H-transfer step from adsorbed CHCHCHO to the Cu(111) surface, CHCHCHO* → CCHCHO* + H* | optB88-vdW//rev-vdW-DF2 (remark: the same calculation in rev-vdW-DF2 missed its lab check) | E$_a$ from the adsorbed reactant: 1.05 eV
amorphous SiO$_2$ with 4.1 OH per 100 Å² of surface, reaction O-H* + Hf(MeCp)2Me(OMe) → O-Hf(MeCp)2(OMe)* + CH4 (Hf(MeCp)2Me(OMe) = methoxo(methyl)bis(methylcyclopentadienyl)hafnium) at a full inhibitor layer of acetic acid (bound by AcOH + OH* → C2H3O2* + H2O; 3.4 per nm²), supercell area of 1.45 nm² | HSE06-D3(BJ)//r2SCAN+rVV10 (remark: not checked against measurements; one patch of a glass that a learned potential made; the slab has a lower form) | E$_{TS}$ relative to the separated reactants: 1.01 eV | reaction barrier from the adsorbed state: 1.92 eV | increase in TS energy caused by the inhibitor, relative to the uninhibited surface, each at its best site: 1.81 eV
RP Sr$_5$Ti$_4$O$_{13}$, (001) film at +0.5% biaxial strain, space group Ccc2, the ideal Ruddlesden-Popper cell's axes a ≤ b | PBEsol on r2SCAN+rVV10 geometries (remark: this method missed its lab check; its symmetry isn't settled) | ε$_∞$,aa: 5.84 | electronic dielectric constant ε$_∞$ along b: 5.84 | high-frequency dielectric constant along c: 5.67
surface reaction Al(CH$_3$)(ads) + H(ads) → Al(ads) + CH$_4$(ads) on Mo(111) | optB88-vdW//rev-vdW-DF2 (remark: the same calculation in rev-vdW-DF2 missed its lab check) | activation barrier with respect to the separately adsorbed reactants: 0.82 eV
amorphous oxide with a metal composition of In:Ga:Zn = 5:1:6, Zn atom (bonded to 4 O; 3.59 Å from the defect) at an O vacancy holding one H (charge -1; as H on metal; the missing O was bonded to 2 In and 2 Zn; nearest metals Zn at 1.8 Å, In at 2.0 Å, Zn at 2.3 Å, In at 2.7 Å and In at 3.7 Å) | HSE06 on r2SCAN geometries (remark: such values missed their lab check; a learned potential made the glass; it may ionize in a larger cell; metals trap two of the electrons, and in HSE06 such forms are almost never as stable as charge +1) | ⁶⁷Zn NMR quadrupolar coupling parameter C_Q: -12.4 MHz
one Nb atom on free-standing pristine monolayer 1H-MoTe2 | HSE06+rVV10 on r2SCAN+rVV10 geometries (remark: the same calculation in r2SCAN+rVV10 missed its lab check; the top is a crossing of two electronic states) | saddle-point energy for permeation relative to the free atom: -1.59 eV
cuprite (cuprous oxide), copper-site zinc, charge +1, atom: O with 1 Zn at 1.85 Å and 3 Cu at 1.85 Å, 1.9 Å from the defect | DFT-r2SCAN | ground-state partial charge on oxygen from Bader analysis: -1.12 e | defect-induced change in the Bader charge on oxygen: -0.02 e
amorphous Si$_3$N$_4$ with 4.3×10¹⁴ cm⁻² NH$_2$ and 4.3×10¹⁴ cm⁻² NH, reaction N-H* + HfCl4 → N-HfCl3* + HCl at a full inhibitor layer of butanoic acid (bound by nPrCOOH + NH2* → C4H7O2* + NH3; 4.3 per nm²), less one molecule per cell,, supercell area of 1.16 nm² | ωB97M-V//r2SCAN+rVV10 (remark: not checked against measurements; its edge-sharing tetrahedra may be unusually reactive; one patch of a glass that a learned potential made; the slab has a lower form) | E$_{TS}$ relative to the separated reactants: 0.13 eV | reaction barrier from the adsorbed state: 1.80 eV | increase in TS energy caused by the inhibitor, relative to the uninhibited surface, each at its best site: 1.46 eV | ΔE$_{rxn}$ (separated reactants → adsorbed products): -0.61 eV | overall reaction energy, separated reactants to separated products: -0.45 eV
GaMe3 adsorbed on bare α-Al2O3(0001), molecularly adsorbed at 0.73 per nm² | r2SCAN+rVV10 (remark: at best metastable, as a reacted form is lower in r2SCAN+rVV10) | shortest bond from adsorbate C to surface Al: 2.10 angstrom | shortest bond from adsorbate Ga to surface O: 2.00 angstrom | largest change in Ga–C bond distance upon adsorption: 0.245 angstrom | largest change in C–H bond distance upon adsorption: 0.022 angstrom
amorphous InGaZnO$_4$ (a-InGaZnO$_4$), O atom (bonded to 2 In and 1 Ga; 2.99 Å from the defect) at interstitial H (charge -1; as a hydroxyl; nearest metals Ga at 2.2 Å, Ga at 2.5 Å, Ga at 2.7 Å, Zn at 2.8 Å and In at 3.0 Å) | DFT-r2SCAN (remark: not checked against measurements; a learned potential made the glass; metals trap two of the electrons, and in HSE06 such forms are almost never as stable as charge +1; includes a lasting rearrangement of the glass; without the cell's charged background, about 0.2 eV higher per unit of positive charge; with the core hole its sign may differ) | O 1s binding energy shift without final-state effects, relative to the O average in the defect-free film: -0.44 eV | O 1s binding energy shift in the initial-state approximation, relative to the same atom without the defect: 0.05 eV
wurtzite-type Al$_{0.75}$Sc$_{0.25}$N with gadolinium substituted on 12.5% of the cation sites, cell relaxed to zero stress, single Al$_{30}$Sc$_{12}$Gd$_6$N$_{48}$ SQS, all units switched together via the layered hexagonal phase | HSE06 on r2SCAN+rVV10 geometries (remark: 4f levels left out) | calculated energy gap (at the transition state): 2.57 eV
amorphous ternary oxide containing indium and zinc in a mole ratio of 1 to 1, O atom (bonded to 3 In and 1 Zn; 2.70 Å from the defect) at an O vacancy holding two H (charge +2; as one H on metal and a hydroxyl; the missing O was bonded to 3 In and 1 Zn; nearest metals Zn at 1.9 Å, In at 2.2 Å, In at 2.2 Å, In at 2.7 Å and Zn at 3.3 Å) | DFT-r2SCAN (remark: not checked against measurements; a learned potential made the glass; the structure isn't a minimum in HSE06; without the cell's charged background, about 0.2 eV higher per unit of positive charge; with the core hole its sign may differ) | O 1s binding energy shift without final-state effects, relative to the O average in the defect-free film: 0.78 eV | O 1s binding energy shift in the initial-state approximation, relative to the same atom without the defect: 0.29 eV